Simulation summary

formula, system, functional, remark, adsorption energy before reaction (negative if bound) [eV], reaction energy (from the separated reactants to the separated products) [eV], "reaction energy (from the separated reactants to the adsorbed products, before desorption) [eV]", desorption energy of the gaseous product [eV]
hydrogen-covered silicon (111) surface, "reaction PH3(g) + H* → PH2* + H2(g) (exchange with a surface group; the two bonds swap partners) at a surface Si atom, A = 1.15 nm² per surface cell", rev-vdW-DF2//r2SCAN+rVV10, not checked against measurements, -0.13, -0.34, -0.38, 0.04